As measured, unstrained ZrS3 (ZrSe3 type, P21/m) has an optical gap of 2.2 eV (optical absorption). With LC-ωPBE, we obtain for zirconium trisulfide (space group P2_1/m) (+1.5% axial strain in the [100] direction) a theoretical band gap of 6.86 eV.
Calculations on Hf2TaN (space group Cmmm) (on the lattice of Hf2ZrN) with r2SCAN+SOC yield a density of states within about 0.2 eV of the Fermi level of 0.445 states/eV per atom.